PET-OMat-S (machine-learned potential) run on In₃PSb₂ in #156 finished: bulk modulus = 41 GPa
PET-OMAD-S (machine-learned potential) run on CaLaSbTe in #160 finished: bulk modulus = 41 GPa
LDA run on Ca₃HgF₈ in #221 finished: bulk modulus = 105 GPa
PBEsol run on Ga₂Al₂B₂Sb₅P in #5 finished: bulk modulus = 68 GPa
HSE06 run on LiZn₂InO₄ in #121 finished: bulk modulus = 105 GPa
PBEsol+D3(BJ)-ATM run on BaSr₂CaTe₄ in #65 finished: bulk modulus = 40 GPa
MACE-MPA-0 (machine-learned potential) run on InGaAlSb₃ in #9 finished: bulk modulus = 47 GPa
PBEsol run on SrThF₆ in #225 finished: bulk modulus = 47 GPa
PET-MAD-S 1.6 (machine-learned potential) run on SnGe₃RuP₄ in #1 finished: bulk modulus = 97 GPa
SevenNet-l3i5 (machine-learned potential) run on MgMn2Au3 in P4/mmm (remark: not the ground state; doubtful: it relaxed to a cell whose proportions differ from the given one's by over 8%) finished: bulk modulus = 92 GPa
BEEF-vdW run on AgCuSb in #216 finished: bulk modulus = 69 GPa
PBEsol run on YCuTe₂ in #164 finished: bulk modulus = 63 GPa
PET-OMat-S (machine-learned potential) run on NaCaBi in #216 finished: bulk modulus = 24 GPa
HSE06 run on In₃Ir₂Ag in #123 finished: bulk modulus = 120 GPa
SevenNet-l3i5+D3(BJ) (machine-learned potential) run on CsRbLiBi in P21/m (remark: doubtful: it relaxed to a cell whose proportions differ from the given one's by over 8%) finished: bulk modulus = 14 GPa
PET-OMat-S (machine-learned potential) run on K₃InBr₄ in #139 finished: bulk modulus = 14 GPa
PBEsol run on MgCd₄Se₅ in #160 finished: bulk modulus = 51 GPa
r2SCAN run on Sr6Ir3Zn2Cd in Cm finished: bulk modulus = 26 GPa
HSE12s run on BaLa₂Zn₂ in #65 finished: bulk modulus = 18 GPa
rVV10 run on P2Se in P21/m finished: bulk modulus = 28 GPa
PBEsol run on Sc₂GaAl₂N₅ in #160 finished: bulk modulus = 231 GPa
revPBE0 run on MgZnSe2 in Pna21 finished: bulk modulus = 53 GPa
LDA run on Sn₃PbSi₂ in #44 finished: bulk modulus = 55 GPa
SevenNet-0 (machine-learned potential) run on NbVN₂ in #26 finished: bulk modulus = 301 GPa
HSE06 run on MoPb2 in I4/mcm finished: bulk modulus = 111 GPa
PET-OMAD-S (machine-learned potential) run on Be₄IrGa in #216 finished: bulk modulus = 169 GPa
optB88-vdW run on AuSiAs in #160 finished: bulk modulus = 63 GPa
PBEsol run on Li4ZnAs2 in R-3m finished: bulk modulus = 31 GPa
PBEsol run on MgIn₂SeSTe₂ in #1 finished: bulk modulus = 27 GPa
PBEsol run on Sr₂B₂S₅ in #1 finished: bulk modulus = 25 GPa
PBEsol run on AuInSn₂ in #99 finished: bulk modulus = 64 GPa
MACE-MPA-0 (machine-learned potential) run on LuIr4Au in F-43m finished: bulk modulus = 208 GPa